First-principles data

optB88-vdW run on WMoO6 in P4mm, v_{O}[0] center (next to 1 W), 32-atom supercell (remark: doubtful) finished: net spin moment of the cell = 0.430 μB, largest spin moment on one atom = 0.051 μB
PBEsol+D3 run on Mg6ZnO7 in C2/m, v_{Mg}[0] center (site 3 of 3), 42-atom supercell finished: net spin moment of the cell = 2 μB, largest spin moment on one atom = 0.268 μB